{"compound": "CdZnO2", "space_group": "P2", "system": "In_{Cd} (site 2 of 2), 1 in 6", "method": "BEEF-vdW", "substitution energy E_sub [eV]": -0.62}
{"compound": "LaPt4Al3", "space_group": "R-3m", "system": "Zn substituting for Al (8-fold site), 1 in 21", "method": "r²SCAN", "substitution energy E_sub [eV]": 1.05}
{"compound": "CuGe3As4", "space_group": "Pmn21", "system": "Ga_{As} (site 1 of 3), 1 in 16", "method": "r²SCAN", "substitution energy E_sub [eV]": -0.34}
{"compound": "L12 MnNi3", "space_group": "Pm-3m", "system": "As substituting for Ni, 1 in 24", "method": "GGA-PBEsol", "remark": "doubtful", "substitution energy E_sub [eV]": -0.65}
{"compound": "hexagonal TiB2", "system": "P_{B}, 1 in 16", "method": "PET-OMat-S (machine-learned potential)", "substitution energy E_sub [eV]": 2.17}
{"compound": "BaMgLa2O5", "space_group": "Immm", "system": "Cs_{Ba}, 1 in 5", "method": "r2SCAN+SOC", "substitution energy E_sub [eV]": 4.25}
{"compound": "Ta3W4Cr", "space_group": "P4/mmm", "system": "Mo_{Cr}, 1 in 4", "method": "MACE-MPA-0 (machine-learned potential)", "substitution energy E_sub [eV]": -0.40}
{"compound": "Sc2RuBi", "space_group": "P4/mmm", "system": "Mn_{Sc}, 1 in 16", "method": "GGA-PBEsol", "remark": "doubtful", "substitution energy E_sub [eV]": 1.90}